Calculated properties

When amorphous La0.61Al0.39OxNy (N/(N+O) = 0.05) is calculated with r2SCAN+rVV10 (remark: a learned potential made the glass), the harmonic heat capacity (500 K) is 0.465 J/(g K) and the harmonic heat capacity (600 K) is 0.480 J/(g K).
When amorphous Ag18Ge27Se25Te30 is calculated with r2SCAN+rVV10 (remark: a learned potential made the glass), the harmonic heat capacity (100 K) is 0.199 J/(g K), the harmonic heat capacity (150 K) is 0.226 J/(g K), the harmonic heat capacity (200 K) is 0.238 J/(g K), the harmonic heat capacity (250 K) is 0.245 J/(g K), the harmonic heat capacity (300 K) is 0.248 J/(g K) and the harmonic heat capacity (400 K) is 0.252 J/(g K).
We ran r2SCAN+rVV10 on amorphous C0.46Si0.35B0.11H0.08 (2.698 g/cm3) (remark: a learned potential made the glass) and found that its harmonic heat capacity (100 K) is 0.149 J/(g K), its harmonic heat capacity (150 K) is 0.322 J/(g K), its harmonic heat capacity (200 K) is 0.495 J/(g K), its harmonic heat capacity (250 K) is 0.653 J/(g K), its harmonic heat capacity (300 K) is 0.787 J/(g K) and its harmonic heat capacity (400 K) is 0.988 J/(g K).
When amorphous Ca40Al33Si27 oxide is calculated with r2SCAN+rVV10 (remark: a learned potential made the glass), the harmonic heat capacity (500 K) is 0.924 J/(g K) and the harmonic heat capacity (600 K) is 0.968 J/(g K).
When amorphous Co45B34Fe21 is calculated with r²SCAN (remark: a learned potential made the glass), the harmonic heat capacity (100 K) is 0.217 J/(g K), the harmonic heat capacity (150 K) is 0.325 J/(g K), the harmonic heat capacity (200 K) is 0.399 J/(g K), the harmonic heat capacity (250 K) is 0.449 J/(g K), the harmonic heat capacity (300 K) is 0.484 J/(g K) and the harmonic heat capacity (400 K) is 0.526 J/(g K).
We ran r2SCAN+rVV10 on amorphous Sb46Ge13Se41 (remark: a learned potential made the glass) and found that its harmonic heat capacity (100 K) is 0.194 J/(g K), its harmonic heat capacity (150 K) is 0.223 J/(g K), its harmonic heat capacity (200 K) is 0.235 J/(g K), its harmonic heat capacity (250 K) is 0.242 J/(g K), its harmonic heat capacity (300 K) is 0.246 J/(g K) and its harmonic heat capacity (400 K) is 0.250 J/(g K).
When amorphous Ge29Sb14Se57 is calculated with r2SCAN+rVV10 (remark: a learned potential made the glass), the harmonic heat capacity (500 K) is 0.295 J/(g K) and the harmonic heat capacity (600 K) is 0.296 J/(g K).
We ran r2SCAN+rVV10 on amorphous C0.61Si0.39 (2.719 g/cm3) (remark: a learned potential made the glass) and found that its harmonic heat capacity (100 K) is 0.159 J/(g K), its harmonic heat capacity (150 K) is 0.331 J/(g K), its harmonic heat capacity (200 K) is 0.498 J/(g K), its harmonic heat capacity (250 K) is 0.644 J/(g K), its harmonic heat capacity (300 K) is 0.765 J/(g K) and its harmonic heat capacity (400 K) is 0.942 J/(g K).
When amorphous Hf0.9Al0.05Si0.05OxNy (N/(N+O) = 0.5) is calculated with r2SCAN+rVV10 (remark: a learned potential made the glass), the harmonic heat capacity (500 K) is 0.304 J/(g K) and the harmonic heat capacity (600 K) is 0.315 J/(g K).
When amorphous As6Ge10In20Se64 is calculated with r2SCAN+rVV10 (remark: a learned potential made the glass), the harmonic heat capacity (100 K) is 0.208 J/(g K), the harmonic heat capacity (150 K) is 0.246 J/(g K), the harmonic heat capacity (200 K) is 0.264 J/(g K), the harmonic heat capacity (250 K) is 0.274 J/(g K), the harmonic heat capacity (300 K) is 0.279 J/(g K) and the harmonic heat capacity (400 K) is 0.285 J/(g K).
When amorphous Al0.63Zr0.27Hf0.1O1.685 is calculated with r2SCAN+rVV10 (remark: a learned potential made the glass), the harmonic heat capacity (100 K) is 0.173 J/(g K), the harmonic heat capacity (150 K) is 0.291 J/(g K), the harmonic heat capacity (200 K) is 0.392 J/(g K), the harmonic heat capacity (250 K) is 0.472 J/(g K), the harmonic heat capacity (300 K) is 0.533 J/(g K) and the harmonic heat capacity (400 K) is 0.616 J/(g K).
When amorphous Ti0.68Nb0.32O2.16 is calculated with r2SCAN+rVV10 (remark: a learned potential made the glass), the harmonic heat capacity (500 K) is 0.715 J/(g K) and the harmonic heat capacity (600 K) is 0.742 J/(g K).
We ran r2SCAN+rVV10 on amorphous Si63Ba37 oxynitride with 51% N (remark: a learned potential made the glass) and found that its harmonic heat capacity (100 K) is 0.188 J/(g K), its harmonic heat capacity (150 K) is 0.267 J/(g K), its harmonic heat capacity (200 K) is 0.334 J/(g K), its harmonic heat capacity (250 K) is 0.388 J/(g K), its harmonic heat capacity (300 K) is 0.433 J/(g K) and its harmonic heat capacity (400 K) is 0.499 J/(g K).
When amorphous Si11Se89 is calculated with r2SCAN+rVV10 (remark: a learned potential made the glass), the harmonic heat capacity (500 K) is 0.331 J/(g K) and the harmonic heat capacity (600 K) is 0.334 J/(g K).
We ran r2SCAN+rVV10 on amorphous Zr0.54Hf0.38Ba0.08O1.92 (remark: a learned potential made the glass) and found that its harmonic heat capacity (100 K) is 0.146 J/(g K), its harmonic heat capacity (150 K) is 0.220 J/(g K), its harmonic heat capacity (200 K) is 0.278 J/(g K), its harmonic heat capacity (250 K) is 0.321 J/(g K), its harmonic heat capacity (300 K) is 0.352 J/(g K) and its harmonic heat capacity (400 K) is 0.390 J/(g K).
We ran r²SCAN on amorphous Fe0.4B0.3Co0.3 (remark: a learned potential made the glass) and found that its harmonic heat capacity (100 K) is 0.223 J/(g K), its harmonic heat capacity (150 K) is 0.330 J/(g K), its harmonic heat capacity (200 K) is 0.400 J/(g K), its harmonic heat capacity (250 K) is 0.446 J/(g K), its harmonic heat capacity (300 K) is 0.478 J/(g K) and its harmonic heat capacity (400 K) is 0.515 J/(g K).
We ran r2SCAN+rVV10 on amorphous Ge50S30Sb13Si7 (remark: a learned potential made the glass) and found that its harmonic heat capacity (500 K) is 0.377 J/(g K) and its harmonic heat capacity (600 K) is 0.381 J/(g K).
We ran r2SCAN+rVV10 on amorphous Ti0.62Pb0.38O1.62 (remark: a learned potential made the glass) and found that its harmonic heat capacity (100 K) is 0.175 J/(g K), its harmonic heat capacity (150 K) is 0.249 J/(g K), its harmonic heat capacity (200 K) is 0.305 J/(g K), its harmonic heat capacity (250 K) is 0.347 J/(g K), its harmonic heat capacity (300 K) is 0.377 J/(g K) and its harmonic heat capacity (400 K) is 0.416 J/(g K).
When amorphous Al0.62Lu0.38O1.5 is calculated with r2SCAN+rVV10 (remark: a learned potential made the glass), the harmonic heat capacity (500 K) is 0.502 J/(g K) and the harmonic heat capacity (600 K) is 0.524 J/(g K).
When amorphous Co17Fe72P11 is calculated with r²SCAN (remark: a learned potential made the glass; some cells are partly ordered), the harmonic heat capacity (100 K) is 0.243 J/(g K), the harmonic heat capacity (150 K) is 0.334 J/(g K), the harmonic heat capacity (200 K) is 0.381 J/(g K), the harmonic heat capacity (250 K) is 0.408 J/(g K), the harmonic heat capacity (300 K) is 0.424 J/(g K) and the harmonic heat capacity (400 K) is 0.441 J/(g K).
We ran r2SCAN+rVV10 on amorphous Zn0.63Ga0.37O1.185 (remark: a learned potential made the glass) and found that its harmonic heat capacity (500 K) is 0.573 J/(g K) and its harmonic heat capacity (600 K) is 0.590 J/(g K).
We ran r2SCAN+rVV10 on glassy Ti20.4Hf9.9Ta2.6O67.1 (remark: a learned potential made the glass) and found that its harmonic heat capacity (100 K) is 0.163 J/(g K), its harmonic heat capacity (150 K) is 0.256 J/(g K), its harmonic heat capacity (200 K) is 0.330 J/(g K), its harmonic heat capacity (250 K) is 0.386 J/(g K), its harmonic heat capacity (300 K) is 0.428 J/(g K) and its harmonic heat capacity (400 K) is 0.482 J/(g K).
We ran r²SCAN on amorphous Fe64Co18B10P8 (remark: a learned potential made the glass) and found that its harmonic heat capacity (100 K) is 0.239 J/(g K), its harmonic heat capacity (150 K) is 0.336 J/(g K), its harmonic heat capacity (200 K) is 0.390 J/(g K), its harmonic heat capacity (250 K) is 0.423 J/(g K), its harmonic heat capacity (300 K) is 0.443 J/(g K) and its harmonic heat capacity (400 K) is 0.466 J/(g K).
When amorphous In80Zr12Hf8 oxide is calculated with r2SCAN+rVV10 (remark: a learned potential made the glass), the harmonic heat capacity (500 K) is 0.414 J/(g K) and the harmonic heat capacity (600 K) is 0.425 J/(g K).
We ran r2SCAN+rVV10 on amorphous Hf0.91Si0.09O2 (remark: a learned potential made the glass) and found that its harmonic heat capacity (100 K) is 0.119 J/(g K), its harmonic heat capacity (150 K) is 0.177 J/(g K), its harmonic heat capacity (200 K) is 0.222 J/(g K), its harmonic heat capacity (250 K) is 0.257 J/(g K), its harmonic heat capacity (300 K) is 0.282 J/(g K) and its harmonic heat capacity (400 K) is 0.316 J/(g K).
When amorphous Al79Y21 oxide is calculated with r2SCAN+rVV10 (remark: a learned potential made the glass), the harmonic heat capacity (500 K) is 0.827 J/(g K) and the harmonic heat capacity (600 K) is 0.867 J/(g K).
When amorphous Ge14S47Se23Te16 is calculated with r2SCAN+rVV10 (remark: a learned potential made the glass), the harmonic heat capacity (100 K) is 0.239 J/(g K), the harmonic heat capacity (150 K) is 0.294 J/(g K), the harmonic heat capacity (200 K) is 0.326 J/(g K), the harmonic heat capacity (250 K) is 0.346 J/(g K), the harmonic heat capacity (300 K) is 0.358 J/(g K) and the harmonic heat capacity (400 K) is 0.371 J/(g K).
When amorphous Si0.93Ca0.07OxNy (N/(N+O) = 0.18) is calculated with r2SCAN+rVV10 (remark: a learned potential made the glass), the harmonic heat capacity (100 K) is 0.241 J/(g K), the harmonic heat capacity (150 K) is 0.390 J/(g K), the harmonic heat capacity (200 K) is 0.519 J/(g K), the harmonic heat capacity (250 K) is 0.628 J/(g K), the harmonic heat capacity (300 K) is 0.720 J/(g K) and the harmonic heat capacity (400 K) is 0.861 J/(g K).
We ran r2SCAN+rVV10 on amorphous Ti39Al37Hf24 oxide (remark: a learned potential made the glass) and found that its harmonic heat capacity (500 K) is 0.603 J/(g K) and its harmonic heat capacity (600 K) is 0.629 J/(g K).
When amorphous Ta0.47Lu0.27Hf0.26O2.1 is calculated with r2SCAN+rVV10 (remark: a learned potential made the glass), the harmonic heat capacity (500 K) is 0.324 J/(g K) and the harmonic heat capacity (600 K) is 0.335 J/(g K).
We ran r2SCAN+rVV10 on amorphous Ge14Se86 (remark: a learned potential made the glass) and found that its harmonic heat capacity (100 K) is 0.223 J/(g K), its harmonic heat capacity (150 K) is 0.265 J/(g K), its harmonic heat capacity (200 K) is 0.285 J/(g K), its harmonic heat capacity (250 K) is 0.296 J/(g K), its harmonic heat capacity (300 K) is 0.303 J/(g K) and its harmonic heat capacity (400 K) is 0.310 J/(g K).
When amorphous Ta27Te73 oxide is calculated with r2SCAN+rVV10 (remark: a learned potential made the glass), the harmonic heat capacity (500 K) is 0.398 J/(g K) and the harmonic heat capacity (600 K) is 0.411 J/(g K).